{"formula": "Mg2NiPd", "sg": "P4/mmm", "xc": "DFT (r2SCAN)", "modulus of rigidity (G) [GPa]": 40.8, "modulus of elasticity [GPa]": 108, "Poisson coefficient": 0.32, "crystallographic density Dx [g/cm³]": 6.02, "bulk modulus under hydrostatic loading [GPa]": 99.7, "universal anisotropy index (5G_V/GR + KV/KR − 6)": 2.7}